Computed values

CuMnIn2Te4 (I-42m) by r²SCAN+rVV10 -> field gradient Vzz (Te) -20.0 ×10²¹ V/m², field gradient's asymmetry (Te) 0.68
YAu4In3 (R-3m) by r2SCAN -> volume 21.1 Å³ per atom